At the r²SCAN level, Ca3Cu2Sb3 (Cmcm) shows a Cu 3d electron count per atom (filled states) of 9.8, an occupied Cu 3d band center relative to the Fermi level of -3.18 eV, a Sb 5s electron count per atom (filled states) of 1.8, an occupied Sb 5s band center relative to the Fermi level of -9.55 eV, a Sb 5p electron count per atom (filled states) of 4.5 and an occupied Sb 5p band center relative to the Fermi level of -2.73 eV.
According to r2SCAN+U, Cs5Fe3O6 (#19) has a Cs 5p electron count per atom (filled states) of 5.9, a mean energy of the filled cesium 5p states measured from the valence band edge of -8.58 eV, a Fe 3d electron count per atom (filled states) of 6.0, a mean energy of the filled iron 3d states measured from the valence band edge of -3.69 eV, an O 2p electron count per atom (filled states) of 5.3 and a mean energy of the filled oxygen 2p states measured from the valence band edge of -2.27 eV.
At the r²SCAN level, Zr2Pd5Pt5 (#12) shows a Zr 4d electron count per atom (filled states) of 2.8, an occupied Zr 4d band center relative to the Fermi level of -3.36 eV, a Pd 4d electron count per atom (filled states) of 9.3, an occupied Pd 4d band center relative to the Fermi level of -2.84 eV, a Pt 5d electron count per atom (filled states) of 9.0 and an occupied Pt 5d band center relative to the Fermi level of -3.20 eV.
According to r²SCAN, PdIrVO6 (#163) has a Pd 4d electron count per atom (filled states) of 8.0, a mean energy of the filled palladium 4d states measured from the valence band edge of -4.02 eV, an Ir 5d electron count per atom (filled states) of 6.6, a mean energy of the filled iridium 5d states measured from the valence band edge of -3.82 eV, a V 3d electron count per atom (filled states) of 3.0 and a mean energy of the filled vanadium 3d states measured from the valence band edge of -4.48 eV.
At the r²SCAN level, Sc4RuPd2In (#166) shows an In 5s electron count per atom (filled states) of 1.3, an occupied In 5s band center relative to the Fermi level of -5.94 eV, an In 5p electron count per atom (filled states) of 2.7 and an occupied In 5p band center relative to the Fermi level of -2.30 eV.
According to r2SCAN+rVV10, NaTlPb2Br6 (#146) has a Tl 6s electron count per atom (filled states) of 2.0, a mean energy of the filled thallium 6s states measured from the valence band edge of -3.58 eV, a Tl 6p electron count per atom (filled states) of 0.8, a Pb 6s electron count per atom (filled states) of 2.0, a mean energy of the filled lead 6s states measured from the valence band edge of -6.73 eV and a Pb 6p electron count per atom (filled states) of 1.4.
According to r2SCAN+rVV10, K2NiVS4 (#70) has a K 3p electron count per atom (filled states) of 6.0, a mean energy of the filled potassium 3p states measured from the valence band edge of -14.03 eV, a Ni 3d electron count per atom (filled states) of 8.6, a mean energy of the filled nickel 3d states measured from the valence band edge of -2.14 eV, a V 3d electron count per atom (filled states) of 3.8 and a mean energy of the filled vanadium 3d states measured from the valence band edge of -3.00 eV.
According to r²SCAN, Cr4Mn2Al3C3 (C2/c) has a C 2p electron count per atom (filled states) of 3.3 and an occupied C 2p band center relative to the Fermi level of -4.69 eV.
According to r²SCAN, YScAg4 (#123) has an Y 4d electron count per atom (filled states) of 2.3, an occupied Y 4d band center relative to the Fermi level of -2.19 eV, a Sc 3d electron count per atom (filled states) of 1.9, an occupied Sc 3d band center relative to the Fermi level of -1.93 eV, an Ag 4d electron count per atom (filled states) of 9.8 and an occupied Ag 4d band center relative to the Fermi level of -5.22 eV.
At the r²SCAN level, LiAc2PuS5 (#36) shows a S 3p electron count per atom (filled states) of 4.7 and a mean energy of the filled sulfur 3p states measured from the valence band edge of -2.72 eV.
According to r2SCAN+U, Ca2AgCuF8 (#2) has an Ag 4d electron count per atom (filled states) of 9.3, a mean energy of the filled silver 4d states measured from the valence band edge of -2.26 eV, a Cu 3d electron count per atom (filled states) of 9.1, a mean energy of the filled copper 3d states measured from the valence band edge of -3.09 eV, a F 2p electron count per atom (filled states) of 5.7 and a mean energy of the filled fluorine 2p states measured from the valence band edge of -2.99 eV.
According to r²SCAN, La2AgAu3 (Imm2) has an Au 5d electron count per atom (filled states) of 9.6 and an occupied Au 5d band center relative to the Fermi level of -4.89 eV.
According to r2SCAN+rVV10, C26H48N2O4 (#2) has a C 2p electron count per atom (filled states) of 3.0, a mean energy of the filled carbon 2p states measured from the valence band edge of -3.72 eV, a H 1s electron count per atom (filled states) of 0.7, a mean energy of the filled hydrogen 1s states measured from the valence band edge of -4.07 eV, an O 2p electron count per atom (filled states) of 4.7 and a mean energy of the filled oxygen 2p states measured from the valence band edge of -3.04 eV.
According to r2SCAN+rVV10, C28H28Br2N4O10Zn (#2) has a C 2p electron count per atom (filled states) of 2.7, a mean energy of the filled carbon 2p states measured from the valence band edge of -5.60 eV, an O 2p electron count per atom (filled states) of 4.8, a mean energy of the filled oxygen 2p states measured from the valence band edge of -4.12 eV, a Br 4p electron count per atom (filled states) of 5.0 and a mean energy of the filled bromine 4p states measured from the valence band edge of -2.67 eV.
According to r2SCAN+rVV10, BaSr2SnSe4 (#74) has a Ba 5p electron count per atom (filled states) of 6.0, a mean energy of the filled barium 5p states measured from the valence band edge of -12.21 eV, a Sn 5s electron count per atom (filled states) of 1.9, a mean energy of the filled tin 5s states measured from the valence band edge of -5.26 eV, a Sn 5p electron count per atom (filled states) of 1.6 and a Se 4p electron count per atom (filled states) of 5.2.
According to r²SCAN, ZrGa2 (#65) has a Zr 4d electron count per atom (filled states) of 3.2, an occupied Zr 4d band center relative to the Fermi level of -2.19 eV, a Ga 4s electron count per atom (filled states) of 1.1, an occupied Ga 4s band center relative to the Fermi level of -6.50 eV, a Ga 4p electron count per atom (filled states) of 2.1 and an occupied Ga 4p band center relative to the Fermi level of -3.30 eV.